Crystal  System  Functional  Remark  Result
isolated neutral Mg–Pt atom pair  lowest-energy electronic solution found, vs. two non-interacting atoms  scalar-relativistic Hartree-Fock  not checked against measurements; lacks spin-orbit coupling, which matters here  interaction energy (1.5 Å apart) 12.65 eV; interaction energy (1.6 Å apart) 7.987 eV; interaction energy (1.8 Å apart) 2.900 eV; interaction energy (2 Å apart) 0.784 eV; interaction energy (2.2 Å apart) -0.376 eV
methylated a-SiO2 (SiOCH model) with 2.8 Si-CH3 and 1.4 OH per nm²  reaction OH* + MeSO3H → O3SMe* + H2O (MeSO3H = methanesulfonic acid), surface cell area 1.45 nm²  optB88-vdW//r²SCAN+rVV10  r2SCAN+rVV10 missed its lab check on barriers; a higher saddle may lie on the way; a lower path may exist; one patch of a glass that a learned potential made; the saddle covers only part of the step; the slab may have a lower form  activation barrier (from the adsorbed state) 0.99 eV; transition-state energy (relative to the separated reactants) -0.11 eV
adsorbate-free c(4×4)β In0.5Ga0.5As(001)  reaction 2 As (top layer) → As2(g) + a dimer vacancy (desorption of a group V dimer) at the two atoms of one dimer (bare As and bare As), at the center dimer of a dimer block, 1.38 nm² supercell  rev-vdW-DF2//r²SCAN+rVV10  not checked against measurements; for the first to leave a perfect terrace; one random arrangement of the alloy  reaction energy (to the separated products) 3.54 eV
dissociation of adsorbed CH3I into CH3* and I* on Al-terminated θ-CuAl2(001)  -  RPBE//rev-vdW-DF2  not checked against measurements  reaction energy (each species adsorbed separately) -1.57 eV
atomic Cl adsorbed on β-Si3N4(0001) with 6.0 OH and 6.0 NH per nm²  coverage 0.67 per nm²  r²SCAN+rVV10  a self-trapped state could be lower; the gap nearly closes, so it's sensitive to the cell and method; the surface is metastable, as it has a lower form  shortest hydrogen bond (O-H···Cl, from the surface's H to the acceptor) 2.11 Å
gaseous AlFCl  name: chlorofluoroaluminium  ωB97M-V//ωB97X-D3(BJ)  -  adiabatic ionization energy 8.11 eV
amorphous InGaZnO4 (cooled at 3 K/ps)  O atom (bonded to 3 In and 1 Zn; 3.43 Å from the defect) at an O vacancy (charge +2; the missing O was bonded to 1 In and 2 Ga; nearest metals Ga at 2.2 Å, In at 2.5 Å, Ga at 2.7 Å, Ga at 3.2 Å and In at 3.7 Å)  r²SCAN  not checked against measurements; a learned potential made the glass; includes a lasting rearrangement of the glass; without the cell's charged background, about 0.2 eV higher per unit of positive charge; with the core hole its sign may differ  initial-state O 1s binding-energy shift (relative to its element's mean in the defect-free film) 0.31 eV; initial-state O 1s binding-energy shift (relative to the same atom without the defect) 0.15 eV
gaseous SeMe(CF3)⁺  doublet, cation of: methyl(trifluoromethyl)selenium  ωB97X-D3(BJ)  -  Hirshfeld charge on the Se atom 0.57 e; Hirshfeld charge on the methyl ligand 0.24 e; Hirshfeld charge on the trifluoromethyl ligand 0.19 e; Hirshfeld spin population on the Se atom 0.88; Hirshfeld spin population on the methyl ligand 0.09; Hirshfeld spin population on the trifluoromethyl ligand 0.04
isolated neutral N–Tl atom pair  lowest-energy electronic solution found, vs. two non-interacting atoms  scalar-relativistic Hartree-Fock  not checked against measurements  interaction energy (0.5 Å apart) 905.6 eV; interaction energy (0.6 Å apart) 504.9 eV; interaction energy (0.7 Å apart) 291.7 eV
gas-phase reaction BiH2(OSiMe3) → BiH2 + OSiMe3  -  a collision-limit estimate on ωB97M-V//PBE0-D3(BJ)  not checked against measurements  log10 of an upper bound on the high-pressure rate constant in s⁻¹ (200 °C) -13.9; log10 of an upper bound on the high-pressure rate constant in s⁻¹ (300 °C) -8.2; log10 of an upper bound on the high-pressure rate constant in s⁻¹ (400 °C) -4.3
amorphous InGaZnO4 capped with amorphous HfO2  O atom (bonded to 1 H at 0.97 Å and 2 In at 2.11 to 2.14 Å; bonded to the added H; 5.0 Å into the amorphous InGaZnO4 from the interface) at interstitial H (charge +1; 5.8 Å into the amorphous InGaZnO4 from the interface) in a stack  r²SCAN ΔSCF on HSE06 geometries  atoms' shifts narrowly missed their lab check; one small model of the interface; includes a wider rearrangement of the stack  core-level O 1s binding-energy shift (relative to the same atom without the defect) 1.89 eV
Ru(0001)-(2×2) with 0.25 ML of O in hcp sites  I atom (in ISi; bonded to Si) of reacted SiI4 (split into ISi (on O and Ru) and 3 × I (on Ru)), areal coverage of 0.99 per square nanometer  r²SCAN ΔSCF on r²SCAN+rVV10 geometries  its lab check passed, but had no case like this; other products may be lower  core-level I 3d5/2 binding energy (from the Fermi level, calibrated to one measured line) 619.45 eV
Al(CH3)3(ads) → Al(CH3)2(ads) + CH3(ads) on Al3Ti(110) with Al termination  -  harmonic transition-state theory on rev-vdW-DF2  this method missed its lab check on barriers; no saddle, as the path falls straight to the products; further bonds break past the saddle  log10 of the forward rate constant in s⁻¹ (200 °C) 13.0; log10 of the forward rate constant in s⁻¹ (300 °C) 13.1; log10 of the forward rate constant in s⁻¹ (400 °C) 13.1; log10 of the backward rate constant in s⁻¹ (300 °C, per site at unit coverages) 10.6; log10 of the reaction probability per collision from the gas (300 °C) 0.0
suspended 4-cation-layer-thick TiO2 membrane cut parallel to the (101) plane of anatase (I41/amd)  clean slab with optimized in-plane lattice vectors, areas as cleaved  r²SCAN+rVV10  not checked against measurements; the k-mesh can miss a band edge  ionisation energy (mean of both faces) 7.75 eV; electron affinity (mean of both faces) 4.94 eV; calculated band gap (counting any surface states) 2.8 eV
P21/c monoclinic phase of HfO2 with Ni dopants at 3.12% of cation sites and charge-neutralizing O vacancies at 1.56% of sites  σ = 0, single SQS configuration, Hf31NiO63  HSE  not checked against measurements  shortest edge of the pseudocubic cell 5.127 Å; middle edge of the pseudocubic cell 5.165 Å; longest edge of the pseudocubic cell 5.301 Å
silicon  interstitial H atom, defect charge -1, point group C3v  RPBE at r²SCAN's lattice  may depend on the cell's size and k-points  bond length H-Si (at the defect) 1.727 Å